Relaxed structures from a DFT study of these cases:
- CdTiO3 (Pna21)
- perovskite CdTiO3; stress-free
- ilmenite-type CdTiO3; stress-free
- 4H hexagonal CdTiO3; stress-free
- defect-pyrochlore CdTiO3; stress-free

They can include metastable forms, forms that only their symmetry keeps from distorting, and reference structures, such as a clean host or a free molecule. Many lattices were held, and may come from another functional. Learned potentials proposed many of the starting structures, and made any amorphous part.

A crystal, started in the perovskite structure (CdTiO3), relaxed in PBEsol with the lattice free:
{"group": "Pna2_1", "cell": {"a": 5.411, "b": 5.281, "c": 7.647}, "sites": [["Cd", "4a", 0.0401, 0.5105, 0.0048], ["O", "4a", 0.0303, 0.906, 0.4938], ["O", "4a", 0.1915, 0.3037, 0.2927], ["O", "4a", 0.215, 0.2957, 0.6944], ["Ti", "4a", 0.0076, 0.9992, 0.2566]]}
